First-principles data

| compound | case | theory | remark | Arrhenius activation energy Ea,des for desorption of the intact molecule, T = 250 °C [eV] | log10 of the pre-exponential for desorption of the adsorbed molecule without reaction, in s⁻¹, at 250 °C | decadic logarithm of the molecular desorption rate constant in s⁻¹ at 150 °C | decadic logarithm of the molecular desorption rate constant in s⁻¹ at 250 °C | decadic logarithm of the molecular desorption rate constant in s⁻¹ at 350 °C |
|---|---|---|---|---|---|---|---|---|
| amorphous HfO₂ surface bearing 6.7 OH groups per nm² | (cyclopentadienyl)tris(dimethylamido)hafnium adsorbed on a full inhibitor layer of 1-hexyne (bound by BuCCH + OH* → C6H9* + H2O; 5.0 per nm²), less one molecule per cell,, 1.19 nm² cell | transition-state theory on r2SCAN+rVV10 | not checked against measurements; one patch of a glass that a learned potential made; with estimated vibrations | 0.75 | 19.1 | 10.1 | 11.8 | 13.0 |